Calculated properties

Ni(111) with an adlayer of Cl atoms, 0.85 nm² cell
functional: optB88-vdW//rev-vdW-DF2
remark: not checked against measurements; lies above a mixture of thinner and denser layers in rev-vdW-DF2
mean energy of formation per adsorbate from Cl2(g) at 11.8 per nm²: -1.29 eV

adlayer of TaCp on N-terminated ε-TaN(10-11), 1.96 nm² cell
functional: rev-vdW-DF2
remark: not checked against measurements
E_f per adsorbate at 0.5 nm⁻² (average, referenced to Ta(s), CH4(g) and H2(g)): 3.91 eV
E_f per adsorbate at 1.0 nm⁻² (average, referenced to Ta(s), CH4(g) and H2(g)): 3.88 eV
E_f per adsorbate at 1.5 nm⁻² (average, referenced to Ta(s), CH4(g) and H2(g)): 3.92 eV
E_f per adsorbate at 2.0 nm⁻² (average, referenced to Ta(s), CH4(g) and H2(g)): 3.88 eV
E_f per adsorbate at 2.6 nm⁻² (average, referenced to Ta(s), CH4(g) and H2(g)): 3.93 eV
E_f per adsorbate at 3.1 nm⁻² (average, referenced to Ta(s), CH4(g) and H2(g)): 3.94 eV

adlayer of IrCp on Al/Ir-terminated IrAl(110), 1.79 nm² cell
functional: optB88-vdW//rev-vdW-DF2
remark: not checked against measurements
E_f per adsorbate at 3.9 nm⁻² (average, referenced to Ir(s), CH4(g) and H2(g)): 5.60 eV
E_f per adsorbate at 4.5 nm⁻² (average, referenced to Ir(s), CH4(g) and H2(g)): 5.89 eV
E_f per adsorbate at 5.0 nm⁻² (average, referenced to Ir(s), CH4(g) and H2(g)): 6.16 eV
E_f per adsorbate at 5.6 nm⁻² (average, referenced to Ir(s), CH4(g) and H2(g)): 6.40 eV

adsorbed layer of CH3C on Al-terminated Al3Ta(110), 1.4 nm² cell
functional: optB88-vdW//rev-vdW-DF2
remark: not checked against measurements
mean reaction energy per adsorbate for forming the adlayer from CH4(g) and H2(g), at 0.7 nm⁻²: 1.98 eV
mean reaction energy per adsorbate for forming the adlayer from CH4(g) and H2(g), at 2.9 nm⁻²: 1.98 eV
mean reaction energy per adsorbate for forming the adlayer from CH4(g) and H2(g), at 4.3 nm⁻²: 2.00 eV
mean reaction energy per adsorbate for forming the adlayer from CH4(g) and H2(g), at 5.7 nm⁻²: 2.16 eV

an adlayer of CN on Al/Ni-terminated NiAl(110), 0.94 nm² cell
functional: r²SCAN+rVV10//rev-vdW-DF2
remark: not checked against measurements
integral formation energy per adsorbate at 1.1 nm⁻² coverage, vs. CH4(g), NH3(g) and H2(g): 2.38 eV
integral formation energy per adsorbate at 3.2 nm⁻² coverage, vs. CH4(g), NH3(g) and H2(g): 2.46 eV
integral formation energy per adsorbate at 4.3 nm⁻² coverage, vs. CH4(g), NH3(g) and H2(g): 2.44 eV
integral formation energy per adsorbate at 6.4 nm⁻² coverage, vs. CH4(g), NH3(g) and H2(g): 2.51 eV
integral formation energy per adsorbate at 8.5 nm⁻² coverage, vs. CH4(g), NH3(g) and H2(g): 2.74 eV
integral formation energy per adsorbate at 9.6 nm⁻² coverage, vs. CH4(g), NH3(g) and H2(g): 2.89 eV

atomic C adlayer on Al-terminated Al3Ti(110), 1.4 nm² cell
functional: rev-vdW-DF2
remark: not checked against measurements
mean reaction energy per adsorbate for forming the adlayer from CH4(g) and H2(g), at 0.7 nm⁻²: 2.13 eV

SiH overlayer on Mo(110), 1.12 nm² cell
functional: rev-vdW-DF2
mean reaction energy per adsorbate for forming the adlayer from SiH4(g) and H2(g), at 0.9 nm⁻²: -1.50 eV
mean reaction energy per adsorbate for forming the adlayer from SiH4(g) and H2(g), at 2.7 nm⁻²: -1.55 eV
mean reaction energy per adsorbate for forming the adlayer from SiH4(g) and H2(g), at 5.3 nm⁻²: -1.56 eV
mean reaction energy per adsorbate for forming the adlayer from SiH4(g) and H2(g), at 8.0 nm⁻²: -1.55 eV
mean reaction energy per adsorbate for forming the adlayer from SiH4(g) and H2(g), at 10.7 nm⁻²: -1.44 eV
mean reaction energy per adsorbate for forming the adlayer from SiH4(g) and H2(g), at 12.5 nm⁻²: -1.28 eV

Cl/IrSi(011), Si-terminated, axes b < a < c, 1.57 nm² cell
functional: optB88-vdW//rev-vdW-DF2
remark: not checked against measurements
mean energy of formation per adsorbate from Cl2(g) at 10.2 per nm²: -1.79 eV